{"formula": "zinc-blende ZnS", "sg": "F-43m", "case": "biaxially strained by +1% in the (111) plane", "xc": "Stillinger-Weber (force field)", "strain energy [meV atom⁻¹]": 1.164, "⟨σ∥⟩ (tension positive) [GPa]": 0.924}
{"formula": "TiSi3C4", "sg": "P3m1", "case": "+2.4% uniaxial strain along [1-100], other dimensions held", "xc": "r2SCAN", "strain energy [meV atom⁻¹]": 8.186, "uniaxial stress (tension positive) [GPa]": 9.903}
{"formula": "Ca₄AsSbO", "sg": "I4mm", "case": "(100) plane strained biaxially by +1.6%, remaining dimensions unchanged", "xc": "r2SCAN+D3(BJ)", "strain energy [meV atom⁻¹]": 4.999, "⟨σ∥⟩ (tension positive) [GPa]": 2.017}
{"formula": "HgTe", "sg": "F-43m", "case": "-4.5% biaxial strain in the (001) plane", "xc": "PBEsol", "strain energy [meV atom⁻¹]": 18.84, "⟨σ∥⟩ (tension positive) [GPa]": -1.952}
{"formula": "YAl₃O₆", "sg": "R3", "case": "uniaxial [0001] strain of +1.5%", "xc": "PET-OMAD-S (machine-learned potential)", "strain energy [meV atom⁻¹]": 1.933, "uniaxial stress (tension positive) [GPa]": 4.387}
{"formula": "V₃W₅", "sg": "Im-3m", "case": "biaxially strained by +0.75% in the (110) plane", "xc": "PET-OMat-S (machine-learned potential)", "strain energy [meV atom⁻¹]": 1.744, "⟨σ∥⟩ (tension positive) [GPa]": 2.423}
{"formula": "rock-salt MgSe", "sg": "Fm-3m", "case": "+4.5% biaxial strain in the (110) plane", "xc": "PBEsol", "strain energy [meV atom⁻¹]": 32.35, "⟨σ∥⟩ (tension positive) [GPa]": 5.379}
{"formula": "SrCa5O6", "sg": "C2/m", "case": "-0.5% biaxial strain in the (001) plane", "xc": "SevenNet-0 (machine-learned potential)", "strain energy [meV atom⁻¹]": 0.477, "⟨σ∥⟩ (tension positive) [GPa]": -1.043}